Calculated properties

We ran DFT (r2SCAN) on diffusion of interstitial He in Ge (path: the lowest for long-range travel, charge 0) and found that its migration barrier is 0.62 eV.